DFT results

## Mg2Si in Fm-3m
hybrid DFT (HSE06) results
computed electronic band gap: 0.6 eV
experimental value: band gap = 0.77 eV (antifluorite, 0 K)

## cubic WYRaRbO₆ in F-43m, temperature: 300
Boltzmann equation in r2SCAN results
average lattice thermal conductivity at 300 K from the Boltzmann transport equation with r2SCAN: 5.02 W m⁻¹ K⁻¹
smallest principal value of the lattice thermal conductivity tensor at 300 K from the Boltzmann transport equation with r²SCAN: 5.02 W m⁻¹ K⁻¹
ratio of largest to smallest principal lattice thermal conductivity at 300 K from the phonon Boltzmann equation at the r²SCAN level: 1.00
mean phonon Γ/ω at 300 K (r2SCAN BTE): 1.75 %
coherence fraction κC/(κP + κC) at 300 K from r2SCAN BTE calculations: 4.31 %